Computed values

1. bare monoclinic-phase HfO₂ (1̄11) substrate, Cl atom (in Cl3Ti; bonded to Ti, and to 2 Hf of the surface) of the adsorbed product of the step TiCl3* → TiCl2* + Cl* (earlier: TiCl4 dissociates at its bond to Cl), adsorbed at a surface density of 0.76 × 10¹⁴ per cm²: r2SCAN+rVV10 (remark: the product may have lower forms) d(Cl–Ti) 2.98 angstrom, shortest Cl–Hf_surf bond distance 2.69 angstrom, d_max(Cl–Hf) to the surface 2.97 angstrom, height z (z = 0 at the top heavy atom of the adsorbate-free surface) 0.9 angstrom
2. partially F-terminated AlN(0001) (three F to every four top Al atoms), Cl atom (bonded to Ti, and to Al of the surface; one of 2 alike) of intact adsorbed TiCl4, adsorbed at a surface density of 1.00 × 10¹⁴ per cm²: r2SCAN+rVV10 (remark: the slab has an unscreened polarization field; a bond of the surface opens) d(Cl–Ti) 2.55 angstrom, adsorbate–surface Cl–Al bond length 2.29 angstrom, height z (z = 0 at the top heavy atom of the adsorbate-free surface) 0.6 angstrom
3. pristine (001) facet of C54-type TiSi₂, Cl atom (bonded to Ti of the surface; one of 3 alike) of reacted InCl3 (split into In (on Si) and 3 × Cl (on Ti)), adsorbed at a surface density of 0.64 × 10¹⁴ per cm²: r2SCAN+rVV10 (remark: the thin slab distorts; the surface is metastable, as it has a lower form; other products may be lower) adsorbate–surface Cl–Ti bond length 2.33 angstrom, height z (z = 0 at the top heavy atom of the adsorbate-free surface) 2.4 angstrom